DFT results

DD-PBE0 on HSE06 geometries predicts that an Al dopant on a Zr site complexed with a Cl dopant on an O site in monoclinic ZrO$_2$ (charge -1, spin 1/2, on the O site with 3 Zr at a mean 2.09 Å, about C1 symmetry, nucleus: Zr with 7 O at 2.05 to 2.31 Å, 5.65 Å from the atom with the most spin) (remark: not checked against measurements) has a quadrupole coupling eQVzz/h of ⁹¹Zr of -25.9 MHz.